DFT results

DFT-r2SCAN gives ThClF₃ in C2/m a high-frequency dielectric constant ε∞ (r2SCAN) of 2.60.